Simulation summary

Hg3Cl2 (C2/m) was studied in r2SCAN+rVV10, where its net spin moment equals 0.00 μB per atom.
Within r2SCAN+rVV10, from the Fermi surface, Cu₄KS₃ (Cmcm) is found to have an average plasma frequency ωp of 2.21 eV.
Within DFT-r2SCAN, PdCo₂CaO₆ (C2/m) is found to have an E_form of -1.53 eV per atom.
Within r2SCAN+rVV10, CaIn5N2 (P-3m1) is found to have a maximum plasma frequency over all directions of 5.47 eV and a plasma frequency anisotropy (ωp,max − ωp,min) of 4.84 eV.
Within DFT-r2SCAN, ZnPtNa (P4/nmm) is found to have an E_form of -0.31 eV per atom.
NiRuBeSi (F-43m) was studied in DFT-r2SCAN, where its compression modulus equals 243 GPa.
Within r2SCAN+rVV10, at 0 K, by one route, NbLi₂NaSe₄ (C2/m) is found to have a spontaneous polarization of 0.0 μC/cm2.
LaRu2Ge2 (I4/mmm) was studied in DFT-r2SCAN, where its calculated density equals 8.54 g/cc, its signed distance to the hull of all other phases (positive above) equals -127 meV atom⁻¹ and its density of states at the Fermi level equals 0.38 per eV per atom.
AgO (C2/c) was studied in r2SCAN+rVV10, where its solar absorptivity of a planar surface equals 54 %, its −ε1/ε2 at 633 nm equals 0.00, its reflectance at 633 nm equals 40 % and its reflectance contrast between polarisations at 633 nm equals 39 points.
K3AuPo2 (R-3c) (gap: own, wavelength: 589, thickness: 500) was studied in r2SCAN+rVV10, where its birefringence Δn at 589 nm equals 1.386.
Within DFT-PBE, SrN₆ (Fddd) (compare: mixture) is found to have an equilibrium volume V0 (GGA-PBE) of 15.57 Å³/atom and a ΔEf (PBE) of -0.157 eV per atom. Experimentally, it has a formation enthalpy of 8.8 kJ/mol (298 K).
AlCuLi₂P₂ (I4̄2d) was studied in DFT-r2SCAN, where its calculated density equals 3.09 g/cc, its signed distance to the hull of all other phases (positive above) equals 32 meV atom⁻¹ and its atomization energy per atom equals 3.55 eV per atom.
Within r2SCAN+U, BaNiF6 (R-3m) is found to have a net spin moment of 0.00 μB per atom.
Within DFT-r2SCAN, Sn₂Al₂Ra₃ (Immm) is found to have a net spin moment of 0.00 μB per atom.
Within r2SCAN+rVV10, CeLi₂Br₆ (P3̄1m) is found to have a V/N of 27.6 Å³/atom.
Within DFT-PBEsol, Al₄La (I4/mmm) is found to have a coherence length ξ of the defect-free superconductor of 958 nm, an electron–phonon coupling constant times mean square phonon energy of 215 meV², a defect-free London length λL of 47 nm and a logarithmic average phonon frequency ω_log of 15.0 meV.
Within DFT-r2SCAN, BaSi₂As₂Te₂ (Cccm) is found to have an E_form of -0.57 eV per atom.
Within Boltzmann equation in r2SCAN, spinel Rh₂ZnO₄ (temperature: 300) is found to have a directionally averaged lattice thermal conductivity κL at 300 K from the r2SCAN phonon BTE of 52.31 W/m·K, a r2SCAN phonon thermal conductivity κph in the direction of poorest heat conduction at 300 K of 52.30 W/m·K, a r2SCAN Boltzmann-transport lattice thermal conductivity anisotropy (highest/lowest direction) at 300 K of 1.00, an average phonon linewidth-to-frequency ratio at 300 K from the Boltzmann transport equation with r2SCAN of 0.3 % and a fraction of the phonon thermal conductivity carried by interband tunneling at 300 K (r2SCAN BTE) of 1 %.
Ca₃SiBr₃ (Pm3̄m) was studied in DFT-PBEsol, where its E_form equals -1.39 eV per atom.
Within DFT-r2SCAN, Cs2ThO3 (P63/mcm) is found to have a V/N of 23.5 Å³/atom.
TiMoH3 (Cmme) was studied in DFT-r2SCAN, where its V/N equals 8.1 Å³/atom.
Within DFT-r2SCAN, Li2PdH4 (Cmce) is found to have a mean refractive index change per unit pressure of 188.99 10⁻³ per GPa, a maximum stress-optic coefficient of 339.92 per TPa, a maximum acousto-optical figure of merit n⁶p²/(ρv³) for longitudinal sound waves of 1367.92 10⁻¹⁵ s³/kg and a max. Brillouin FOM (n⁷p²/ρv) of 56292.4 10⁻⁹ m² s/kg.
In₂SiS₃ (P1̄) was studied in r2SCAN+rVV10, where its calculated density equals 3.91 g/cc, its signed distance to the hull of all other phases (positive above) equals 89 meV atom⁻¹ and its atomization energy per atom equals 3.79 eV per atom.
Mg₄SbBr₅ (C2/m) was studied in r2SCAN+rVV10, where its V/N equals 26.7 Å³/atom.